Q: What does Tersoff (force field) give for ordered Si0.5Ge0.5 (Cm, no. 8) (-3% (010) biaxial strain, out-of-plane dimension fixed)?
A: The energy relative to the unstrained structure is 27.24 meV/atom and the ⟨σ_∥⟩ (tension positive) is -7.314 GPa.

Q: What does LDA give for antiperovskite Ca3SnO (Pm-3m) (+2.4% shear strain between [001] and [110])?
A: The energy relative to the unstrained structure is 2.161 meV/atom and the shear component of the stress tensor is 1.388 GPa.

Q: What does PBE give for cubic tungstia (+2% (110) biaxial strain, out-of-plane dimension fixed)?
A: The energy relative to the unstrained structure is 18.12 meV/atom and the ⟨σ_∥⟩ (tension positive) is 10.03 GPa.

Task: estimate the MACE-MPA-0 (machine-learned potential) result for a 2D sheet of ordered NbS1.5Se0.5 (isotropic in-plane strain of +2.4%).
Answer: energy relative to the unstrained structure 11.33 meV/atom and average in-plane stress (tensile positive) 2.327 N/m

Task: estimate the revPBE+SOC result for double perovskite strontium magnesium tungstate (I4/m, no. 87) ((001) in-plane biaxial strain of -3%).
Answer: energy relative to the unstrained structure 15.89 meV/atom and ⟨σ_∥⟩ (tension positive) -6.784 GPa

Q: What does SevenNet-0 (machine-learned potential) give for ordered Sn0.5Si0.5O2 (C2, no. 5) ((100) in-plane biaxial strain of -1.5%)?
A: The energy relative to the unstrained structure is 1.327 meV/atom and the ⟨σ_∥⟩ (tension positive) is -0.739 GPa.

Q: What does PBE give for Si2CGe (P3m1, no. 156) ((10-10) in-plane biaxial strain of -2%) (remark: doubtful)?
A: The energy relative to the unstrained structure is 8.219 meV/atom.

Q: What does LDA give for CsSnI2Br (P4/mmm, no. 123) ((001) in-plane biaxial strain of +0.8%) (remark: doubtful)?
A: The energy relative to the unstrained structure is 0.847 meV/atom.